crystal; case; theory; remark; activation energy E_a referenced to the adsorbed state [eV]; E_TS relative to the separated reactants [eV]
methylated amorphous SiO2 with 2.8 Si-CH3/nm² and 1.4 OH/nm² (model of SiOCH); reaction O-H* + Ru(EtCp)2 → O-Ru(EtCp)* + EtCpH (Ru(EtCp)2 = bis(ethylcyclopentadienyl)ruthenium), 1.45 nm² supercell; ωB97M-V//r²SCAN+rVV10; "r2SCAN+rVV10 missed its lab check on barriers; a higher saddle may lie on the way; one patch of a glass that a learned potential made; the slab may have a lower form"; 2.35; 1.44